First-principles data

compound, system, functional, remark, result
reaction SiH2Cl2* → SiH2Cl* + Cl* on Si-terminated CoSi2(111) precovered with 2.7 Me-amd per nm², "1.49 nm² cell, Me-amd: N,N'-dimethylacetamidinate", harmonic transition-state theory on optB88-vdW//rev-vdW-DF2, "the same calculation in rev-vdW-DF2 missed its lab check on clean surfaces' barriers; the layer has a lower arrangement that the search missed; the barrier may be too low, as DFT didn't follow the whole path; any barrier to entering the layer is left out", "log10 of the reactive sticking probability at 300 °C, assuming no blocking by the layer 0.0"
reaction Sc(Me-amd)3* → Sc(Me-amd)2* + Me-amd* on Al/Sc-terminated Al3Sc(111), "Me-amd: N,N'-dimethylacetamidinate", harmonic transition-state theory on RPBE//rev-vdW-DF2, -, log10 of the probability of reaction per surface impingement from the gas at 300 °C -14.4
reaction Al(CH3)2Cl* → Al(CH3)2* + Cl* on Al-terminated θ-CuAl2(001) precovered with 3.8 (Cp) per nm², cell cross-section 1.83 nm^2, harmonic transition-state theory on RPBE//rev-vdW-DF2, "the barrier may be far too high, as the path may not begin at the reactant's lowest pose; the surface itself rearranges; the layer rearranges into a higher form than its reference, and a lower one may exist; the search may have missed a lower arrangement of the layer; any barrier to entering the layer is left out; only an estimate, as no saddle converged; may be too fast, as any rise to the separated fragments isn't counted", "log10 of the reactive sticking probability at 300 °C, assuming no blocking by the layer -14.3"
the reaction SiH4* → SiH3* + H* on Si-terminated NiSi2(111) precovered with 7.8 CO per nm², 1.15 nm² cell, harmonic transition-state theory on optB88-vdW//rev-vdW-DF2, "the same calculation in rev-vdW-DF2 missed its lab check on clean surfaces' barriers; the layer has a lower arrangement that the search missed; counts from the reactant's rearranged layer; the top may be too high, as its layer is in a higher form than the reactant's; the layer is metastable; only an estimate, as no saddle converged", "log10 of the reactive sticking probability at 300 °C, assuming no blocking by the layer -5.1"
"Si₂H₆(ads) → SiH₃SiH₂(ads) + H(ads) on Mo₃Si(110) (Si termination, O precoverage 17.0 nm⁻²)", cell cross-section 1.35 nm^2, harmonic transition-state theory on RPBE//rev-vdW-DF2, "the layer has a lower arrangement that the search missed; the barrier may be too high, as the path starts above the reactants' lowest state; the surface itself rearranges; counts from the reactant's rearranged layer; the top may be too high, as its layer is in a higher form than the reactant's; the search may have missed a lower arrangement of the layer; may include a further rebuilding of the surface", "log10 of the reactive sticking probability at 300 °C, assuming no blocking by the layer -45.6"
reaction Rh(Me-amd)(CO)2* → Rh(Me-amd)(CO)* + CO* on Rh(111) precovered with 11.4 Al per nm², "1.57 nm² cell, Me-amd: N,N'-dimethylacetamidinate", harmonic transition-state theory on RPBE//rev-vdW-DF2, "the layer has a lower arrangement that the search missed; the barrier may be far too high, as the path may not begin at the reactant's lowest pose; the surface itself rearranges; the search may have missed a lower arrangement of the layer; only an estimate, as no saddle converged; may be too fast, as any rise to the separated fragments isn't counted", log10 of the probability of reaction per surface impingement from the gas at 300 °C -0.1
surface reaction RhF₆(ads) → RhF₅(ads) + F(ads) on Al/Rh-terminated RhAl(110) with 15.8 Rh adatoms per nm², cell cross-section 1.01 nm^2, harmonic transition-state theory on r²SCAN+rVV10//rev-vdW-DF2, "the same calculation in rev-vdW-DF2 missed its lab check on clean surfaces' barriers; the surface itself rearranges; may be too fast, as any rise to the separated fragments isn't counted", log10 of the probability of reaction per surface impingement from the gas at 300 °C 0.0
the reaction SiH3Cl* → SiH3* + Cl* on Si-terminated tetragonal WSi2(112) precovered with 16.9 F per nm², 1.24 nm² cell, harmonic transition-state theory on rev-vdW-DF2, "this method missed its lab check on clean surfaces' barriers; the layer has a lower arrangement that the search missed; the surface itself rearranges; the layer rearranges into a higher form than its reference, and a lower one may exist; may include a further rebuilding of the surface", "log10 of the reactive sticking probability at 300 °C, assuming no blocking by the layer -38.0"
elementary step Nb(CH₃)₃Cl₂* → Nb(CH₂)(CH₃)₂Cl₂* + H* on NbSi₂(101̄2) (Si termination) with CH₃ pre-adsorbed at 6.5 per nm², cell cross-section 1.53 nm^2, harmonic transition-state theory on rev-vdW-DF2, "this method missed its lab check on clean surfaces' barriers; the barrier may be far too high, as the path may not begin at the reactant's lowest pose; the saddle has no imaginary mode on a rigid slab; the surface itself rearranges; the layer rearranges into a higher form than its reference, and a lower one may exist; may include a further rebuilding of the surface; may be too fast, as any rise to the separated fragments isn't counted", "log10 of the reactive sticking probability at 300 °C, assuming no blocking by the layer -13.2"
reaction Ru(dmbd)(CO)3* → Ru(dmbd)(CO)2* + CO* on Al-terminated RuAl(100) precovered with 22.3 Ru per nm², "1.61 nm² cell, dmbd: 2,3-dimethylbutadiene", harmonic transition-state theory on rev-vdW-DF2, "this method missed its lab check on clean surfaces' barriers; the search may have missed a lower arrangement of the layer; may be too fast, as any rise to the separated fragments isn't counted", log10 of the probability of reaction per surface impingement from the gas at 300 °C 0.0
surface reaction CH₃OH(ads) → CH₃(ads) + OH(ads) on CH₂CHCH₂-covered Mo(321) (2.7 CH₂CHCH₂ per nm²), cell cross-section 1.11 nm^2, harmonic transition-state theory on r²SCAN+rVV10//rev-vdW-DF2, the same calculation in rev-vdW-DF2 missed its lab check on clean surfaces' barriers; a structure isn't fully relaxed; any barrier to entering the layer is left out, "log10 of the reactive sticking probability at 300 °C, assuming no blocking by the layer -0.6"
CH₃CH₂I* → C₂H₅* + I* on Ru(0001) precovered with 2.0 CH₂CHCHCH₂/nm², cell cross-section 1.02 nm^2, harmonic transition-state theory on r²SCAN+rVV10//rev-vdW-DF2, "the same calculation in rev-vdW-DF2 missed its lab check on clean surfaces' barriers; the barrier may be too low, as DFT didn't follow the whole path; any barrier to entering the layer is left out", "log10 of the reactive sticking probability at 300 °C, assuming no blocking by the layer 0.0"
adsorbed H₂O₂ → adsorbed OOH + adsorbed H on Ir(111) bearing 2.5 Me-amd ligands per nm², "1.61 nm² cell, Me-amd: N,N'-dimethylacetamidinate", harmonic transition-state theory on optB88-vdW//rev-vdW-DF2, the same calculation in rev-vdW-DF2 missed its lab check on clean surfaces' barriers; any barrier to entering the layer is left out, "log10 of the reactive sticking probability at 300 °C, assuming no blocking by the layer 0.0"
SiHCl₃* → SiHCl₂* + Cl* on Ni/Si-terminated NiSi(111) with 0.6 iPr-dad per nm², "1.54 nm² cell, iPr-dad: 1,4-diisopropyl-1,4-diazabutadiene", harmonic transition-state theory on rev-vdW-DF2, "this method missed its lab check on clean surfaces' barriers; the path may rise further; any barrier to entering the layer is left out; only an estimate, as no saddle converged", "log10 of the reactive sticking probability at 300 °C, assuming no blocking by the layer -2.1"
"SiCl₄(ads) → SiCl₃(ads) + Cl(ads) on TaSi₂(101̄2) (Si termination, I precoverage 6.5 nm⁻²)", cell cross-section 1.53 nm^2, harmonic transition-state theory on rev-vdW-DF2, "this method missed its lab check on clean surfaces' barriers; the barrier may be too high, as the path starts above the reactants' lowest state; the surface itself rearranges; the layer rearranges into a higher form than its reference, and a lower one may exist; the search may have missed a lower arrangement of the layer; DFT didn't follow the whole path; may be too fast, as any rise to the separated fragments isn't counted", "log10 of the reactive sticking probability at 300 °C, assuming no blocking by the layer -26.4"
reaction Al(C₂H₅)₃* → Al(C₂H₅)₂* + C₂H₅* on Al-terminated Al₃Ti(110) whose surface already holds 2.9 CH₃CH(CH₃)O per nm², cell cross-section 1.4 nm^2, harmonic transition-state theory on rev-vdW-DF2, "this method missed its lab check on clean surfaces' barriers; the layer rearranges into a lower form than its reference; any barrier to entering the layer is left out; may be too fast, as any rise to the separated fragments isn't counted", "log10 of the reactive sticking probability at 300 °C, assuming no blocking by the layer -1.9"
reaction CoCp(CO)2* → CoCp(CO)* + CO* on Co/Si-terminated CoSi(100) precovered with 2.6 N(CH3)2 per nm², cell cross-section 1.56 nm^2, harmonic transition-state theory on rev-vdW-DF2, "this method missed its lab check on clean surfaces' barriers; no saddle, as the path falls straight to the products; may be too fast, as any rise to the separated fragments isn't counted", "log10 of the reactive sticking probability at 300 °C, assuming no blocking by the layer 0.0"
Si₃H₈* → SiH₃SiH₂SiH₂* + H* on Ru/Si-terminated CsCl-type RuSi(110) with 7.2 Cl/nm² preadsorbed, cell cross-section 0.97 nm^2, harmonic transition-state theory on RPBE//rev-vdW-DF2, "the barrier may be too high, as the path starts above the reactants' lowest state; the saddle has no imaginary mode on a rigid slab; the surface itself rearranges; the layer rearranges into a higher form than its reference, and a lower one may exist; any barrier to entering the layer is left out; the saddle is mainly another motion than the bond's breaking", "log10 of the reactive sticking probability at 300 °C, assuming no blocking by the layer -15.8"